Computed values

GePtS₃ (space group C2/m, No. 12) was studied in r2SCAN + spin-orbit coupling, where its undoped thermopower S at 600 K with relaxation time inversely proportional to the DOS equals -1042 uV/K.

Holes in cesium ytterbium bromide CsYbBr₃ (space group Pm-3m, No. 221) was studied in r2SCAN + spin-orbit coupling (remark: The undoped crystal's own electrons and holes change the coefficient by 10 μV/K or more up to 10¹⁸ per cm³ at 300 K, up to 10²⁰ at 600 K and up to 10²¹ at 900 K, and the second set's often at heavier doping and lower temperature too. Those values, of which some even have their sign reversed, hang on the gap, and on giving electrons and holes the same relaxation time. r2SCAN usually makes a gap too narrow. HSE06 gives these bands a gap of 2.36 eV; The holes are so heavy that they may hop rather than move in bands, which the calculation assumes), where its Seebeck coefficient (1e+21 cm⁻³ doping, 900 K) equals 5 uV/K.

Within r2SCAN + spin-orbit coupling, the sodium gadolinium chromium oxide NaGdCr₂O₈ (space group I-4m2, No. 119) is found to have a magnetocrystalline anisotropy coefficient of 0.046 MJ/m³ and an E_MCA of 0.046 meV per magnetic atom.

Pnma NiGe(001) on Cmc21 Bi2SiO5(100) was studied in r2SCAN+rVV10 with HSE06 band edges (remark: this method failed a lab check: a barrier's change between two metals on one substrate), where its electron injection barrier equals 1.21 eV.

Within r2SCAN + spin-orbit coupling, intermetallic Ni₈Ga₂Al (space group Immm, No. 71) is found to have a magnetocrystalline anisotropy coefficient of 0.29 MJ/m³ and an E_MCA of 0.029 meV per magnetic atom.

Within DFT-r2SCAN, the calcium gold zinc silicide CaAuZnSi₂ (space group I-4m2, No. 119) is found to have a main component V_zz of the EFG tensor at Si of -0.71 ×10²¹ V/m² and an EFG asymmetry parameter η at the Si site of 0.19.

Within r2SCAN + spin-orbit coupling, Mn5Co (space group C2/m) is found to have a magnetocrystalline anisotropy coefficient of 0.23 MJ/m³ and an E_MCA of 0.020 meV per magnetic atom.

Within DFT-r2SCAN, intermetallic Fe₅Al (space group Cmmm, No. 65) (remark: elastically unstable) is found to have an elastic modulus c13 of 118 GPa.

Iridium-193 Mössbauer spectra of iridium copper germanide IrCuGe₄ (space group I4/mcm, No. 140) was studied in DFT-r2SCAN, where its electric quadrupole splitting at the iridium nucleus equals -0.11 mm/s, its main component V_zz of the EFG tensor at Ir equals -0.72 ×10²¹ V/m² and its EFG asymmetry parameter η at the Ir site equals 0.00.

Zr4IrPd3 (space group Pm) was studied in DFT-r2SCAN, where its main component V_zz of the EFG tensor at Ir equals 21.7 ×10²¹ V/m², its EFG asymmetry parameter η at the Ir site equals 0.07, its Ir quadrupolar coupling constant C_Q (absolute value) equals 429 MHz and its maximum iridium nuclear quadrupole resonance (NQR) frequency equals 215 MHz.

the strontium mercury bromide SrHgBr₄ (space group I4₁/a, No. 88) was studied in r2SCAN+rVV10, where its Hg quadrupolar coupling constant C_Q (absolute value) equals 93.3 MHz and its maximum mercury nuclear quadrupole resonance (NQR) frequency equals 46.7 MHz.

intermetallic NbIr₄Zn₃ (space group P4/mmm, No. 123) was studied in DFT-r2SCAN, where its main component V_zz of the EFG tensor at Ir equals -3.75 ×10²¹ V/m² and its EFG asymmetry parameter η at the Ir site equals 0.29.

Within r2SCAN + spin-orbit coupling, intermetallic Fe₂IrPt (space group Cmmm, No. 65) is found to have an iron orbital moment m_orb for S ∥ a of 0.074 μ_B and an orbital magnetic moment of iron with spins along c of 0.074 μ_B.

the copper gold antimonide CuAuSb₃ (space group P-6c2, No. 188) was studied in DFT-r2SCAN, where its main component V_zz of the EFG tensor at Au equals -13.9 ×10²¹ V/m² and its EFG asymmetry parameter η at the Au site equals 0.00.

Within DFT-r2SCAN, aluminum orthoniobate (space group I4₁md, No. 109) (at 300 K) is found to have a frequency at 50% cumulative lattice thermal conductivity for 100 nm grains of 112 cm^-1 and a frequency at 90% cumulative lattice thermal conductivity for 100 nm grains of 286 cm^-1.

Within r2SCAN+rVV10, cubic SiGe(110) deposited on half-Heusler HoNiSb(110) is found to have an interface dipole of 1.26 eV.

Within DFT-r2SCAN, LiPbP3O9 (space group P-1) (at 300 K) is found to have a median heat-carrier MFP of 6.9 nm and a median lifetime of heat-carrying phonons of 3.8 ps.

Within DFT-r2SCAN, intermetallic Y₂IrPdAl₄ (space group Amm2, No. 38) is found to have a main component V_zz of the EFG tensor at Ir of -7.48 ×10²¹ V/m², an EFG asymmetry parameter η at the Ir site of 0.55, an Ir quadrupolar coupling constant C_Q (absolute value) of 148 MHz and a maximum iridium nuclear quadrupole resonance (NQR) frequency of 77.4 MHz.

Within r2SCAN with HSE06 band edges, substitutional silicon on the aluminum site (Si_Al) in Al₂BaO₇Sb₂ (space group R32, No. 155) (in the growth that favours it most) is found to have an E_form (E_F at midgap) of 0.14 eV.

Within r2SCAN+rVV10 with HSE06 band edges, substitutional manganese on the thorium site (Mn_Th) in thorium nitride iodide (space group P4/nmm, No. 129) (in the growth that favours it most) (remark: further charges may be stable) is found to have an E_form (E_F at midgap) of 1.26 eV.

the scandium iridium germanide Sc₃IrGe₃ (space group Pnma, No. 62) was studied in DFT-r2SCAN, where its main component V_zz of the EFG tensor at Ir equals -6.00 ×10²¹ V/m², its EFG asymmetry parameter η at the Ir site equals 0.45, its Ir quadrupolar coupling constant C_Q (absolute value) equals 118 MHz and its maximum iridium nuclear quadrupole resonance (NQR) frequency equals 61.1 MHz.

Within r2SCAN with HSE06 band edges, substitutional niobium on the molybdenum site (Nb_Mo) in ClDyMoO₄ (space group C2/m, No. 12) (in the growth that favours it most) (remark: further charges may be stable) is found to have an E_form at the VBM (q = -1) of 3.54 eV.

IrInGa2 (space group Cmcm) was studied in DFT-r2SCAN, where its main component V_zz of the EFG tensor at Ir equals -17.4 ×10²¹ V/m², its EFG asymmetry parameter η at the Ir site equals 0.73, its Ir quadrupolar coupling constant C_Q (absolute value) equals 344 MHz and its maximum iridium nuclear quadrupole resonance (NQR) frequency equals 187 MHz.

La6MgAg (space group I4/mmm) was studied in DFT-r2SCAN, where its main component V_zz of the EFG tensor at Mg equals -0.69 ×10²¹ V/m², its Mg quadrupolar coupling constant C_Q (absolute value) equals 3.30 MHz, its maximum magnesium nuclear quadrupole resonance (NQR) frequency equals 0.991 MHz, its main component V_zz of the EFG tensor at Ag equals -1.37 ×10²¹ V/m² and its EFG asymmetry parameter η at the Ag site equals 0.00.

the cesium sodium neptunium telluride Cs₃NaNp₂Te₆ (space group C2/m, No. 12) was studied in r2SCAN+rVV10, where its E_above_hull equals 35 meV atom⁻¹.

Within r2SCAN + spin-orbit coupling, MnFePd4 (space group Cmmm) is found to have a magnetocrystalline anisotropy coefficient of 0.35 MJ/m³ and an E_MCA of 0.095 meV per magnetic atom.

Within GW (G0W0 from r2SCAN), the cerium hafnium oxide CeHf₃O₈ (space group P-1, No. 2) is found to have a calculated minimum direct energy gap of 4.11 eV, a quasiparticle weight at the valence band maximum of 0.75, a spectral weight of the quasiparticle peak at the CBM of 0.59, a calculated electronic band gap E_g with SOC included of 4.01 eV and a calculated E_g^dir (with SOC) of 4.01 eV.

Within DFT-r2SCAN, MgCoRhGa (space group F-43m) is found to have a Néel temperature of 460 K and a spin-wave velocity along the fastest direction of 190 km/s.

Within HSE06 + spin-orbit coupling, holes in ruthenium aluminum boride Ru₄Al₃B₂ (space group P4/mmm, No. 123) is found to have a Seebeck coefficient (1e+18 cm⁻³ doping, 900 K) of 3 uV/K, a Seebeck coefficient (1e+19 cm⁻³ doping, 900 K) of 3 uV/K, a Seebeck coefficient (1e+20 cm⁻³ doping, 900 K) of 3 uV/K and a Seebeck coefficient (1e+21 cm⁻³ doping, 900 K) of 4 uV/K.

Within DFT-HSE06, the radium magnesium platinum oxide Ra₂MgPtO₆ (space group Fm-3m, No. 225) is found to have a calculated bandgap energy of 0.5 eV.

PtIn₂/AlGaN₂(10-10) was studied in r2SCAN with HSE06 band edges (remark: this method failed its lab check), where its electron injection barrier equals 2.01 eV and its hole injection barrier equals 2.17 eV.

Within DFT-r2SCAN, the lanthanum niobium nitride La₃NbN₄ (space group Pmn2₁, No. 31) is found to have an E_above_hull of 65 meV atom⁻¹.